Simulation summary

According to r2SCAN, Mg3Ga2Al3 in P63/mmc has a n(Ga 4s) per atom summed over filled states of 1.4, an E_F-referenced center of mass of the occupied Ga 4s partial DOS of -5.79 eV, a n(Ga 4p) per atom summed over filled states of 2.8, an E_F-referenced center of mass of the occupied Ga 4p partial DOS of -2.90 eV, a n(Al 3p) per atom summed over filled states of 2.5 and an E_F-referenced center of mass of the occupied Al 3p partial DOS of -4.06 eV.

At the r2SCAN level, 6H-perovskite Ba3TmRu2O9 shows an electron band mass of 9.50 m_0.

At the r2SCAN level, Li3Cd2RuO6 in C2/m shows a magnetization M of 0.00 μB/atom.

According to r2SCAN, SrMgPH in R-3m has a magnitude of the H quadrupole coupling constant of 0.0012 MHz and a H NQR frequency ν_NQR (highest line) of 0.0009 MHz.